First-principles data

| Crystal | Symmetry | System | Theory | Result |
|---|---|---|---|---|
| Ca5 In2 | C2/c | - | HISS | density of states within about 0.4 eV of the Fermi level 0.427 states/eV per atom |
| C15 TaCr₂ | - | Nb(Cr), 1 in 16 | r2SCAN | density of states within about 0.4 eV of the Fermi level 0.868 states/eV per atom |
| C1 Ta1 Ti1 | R3m | Sn(Ta) (site 1 of 2), 1 in 8 | PBEsol | density of states within about 0.4 eV of the Fermi level 0.643 states/eV per atom |
| ordered W₀.₅Mo₀.₅Rh | I4/mmm | - | HSE06 | density of states within about 0.4 eV of the Fermi level 0.416 states/eV per atom |
| Ge2 P1 Sc6 Te3 | C2/m | V(Te)⁰ (site 1 of 2), 36-atom cell | HSE06 | density of states within about 0.4 eV of the Fermi level 0.271 states/eV per atom |
| N3 Ta2 W1 | P-6m2 | V(W)⁰, 24-atom cell | AM05 | density of states within about 0.4 eV of the Fermi level 0.278 states/eV per atom |
| Au6 Pd5 | C2/m | - | r²SCAN+SOC | density of states within about 0.4 eV of the Fermi level 0.716 states/eV per atom |
| Ba2 Sb4 Sn2 Sr1 | C2/m | - | r2SCAN | density of states within about 0.4 eV of the Fermi level 0.261 states/eV per atom |
| C1 N2 V1 W2 | P3m1 | - | rSCAN | density of states within about 0.4 eV of the Fermi level 0.330 states/eV per atom |
| Ga6N5Sb | Pm | - | HSE06 | density of states within about 0.4 eV of the Fermi level 0.086 states/eV per atom |
| Rh1 Si2 Y2 | C2/m | Y(Rh)⁰, 30-atom cell | HSE06 | density of states within about 0.4 eV of the Fermi level 0.465 states/eV per atom |
| Fe2 Mn5 | C2/c | - | r2SCAN | density of states within about 0.4 eV of the Fermi level 1.176 states/eV per atom |
| cubic Laves phase YCo₂ | - | Zr(Y), 1 in 8 | SOGGA11 | density of states within about 0.4 eV of the Fermi level 1.377 states/eV per atom; spin polarisation near the Fermi level -46.88 %; net spin moment of the cell 13.98 μB; largest spin moment on one atom 1.040 μB |
| Ga4 Ir1 Ru2 Sr1 | R-3m | - | r²SCAN+SOC | density of states within about 0.4 eV of the Fermi level 0.481 states/eV per atom |
| Co3 Pd1 V12 | Fm-3 | - | PBEsol | density of states within about 0.4 eV of the Fermi level 1.111 states/eV per atom; energy of mixing from V3Co and V3Pd in the Pm-3n structure 1.133 meV/atom |
| Al2 Cu3 Pt2 | R3m | V(Al)⁰ (next to 6 Al and 6 Cu), 28-atom cell | r²SCAN+D3(BJ)-ATM | density of states within about 0.4 eV of the Fermi level 0.391 states/eV per atom |